First-principles data

orthorhombic ZrGe$_{2}$O$_{6}$ (No. 21) by PBE => electron band mass 0.89 m_0
Al5C3N (P63/mmc), +2% uniaxial strain along [0001], other dimensions held by PBEsol => electron band mass 0.35 m_0
Hf2ZrNbO8 (C222) by PBE => ρ 6.584 g/cc, mean nearest-neighbour distance 2.054 Å, lattice parameter a 5.679 Å, b-axis length 10.47 Å, lattice parameter c 5.677 Å, ⟨d⟩ from the Nb site to its 6 NNs 2.054 Å
monoclinic In$_{4}$CuAu$_{3}$ (No. 10) by PBEsol (remark: doubtful) => lattice parameter a 5.445 Å, b-axis length 4.135 Å
MoNbAl4 (P2) by PBE => average first-shell bond length around the Mo site 2.825 Å
alpha-quartz SiO$_{2}$ (No. 154) by PBE (remark: doubtful: it includes the strain energy of another functional's geometry) => structural energy difference relative to the Pccn form -7.29 meV per atom
NiAs-type SnPt (No. 194) by CHGNet 0.3.0 (machine-learned potential) (remark: doubtful: it relaxed to a cell whose proportions differ from the given one's by over 8%) => wavenumber of the lowest-lying optical phonon at the Brillouin zone centre (negative if imaginary) 65.27 cm-1
ZnO (F-43m) by PBEsol => K$_{0}$ 147 GPa [observed: ZnO (hexagonal, P63mc): bulk modulus 143 GPa (polycrystal, 293 K)]
orthorhombic PbH$_{4}$ (No. 63) by HSEsol => theoretical bandgap 0.00 eV
tetragonal NbFeO$_{4}$ (No. 119) by PBEsol (remark: not the ground state; doubtful: it includes the strain energy of another functional's geometry) => ΔE$_{f}$ -2.05 eV atom⁻¹
rhombohedral AlCuLi$_{2}$As$_{2}$ (No. 160), at 10 GPa by vdW-DF-cx => N(E) within ~0.2 eV of E$_{F}$ 0.060 states/eV per atom
tetragonal Ni$_{3}$Pd$_{3}$FeTi (No. 115) by SevenNet-l3i5 (machine-learned potential) (remark: without LO-TO splitting) => highest-frequency Γ mode without LO–TO splitting 245 cm-1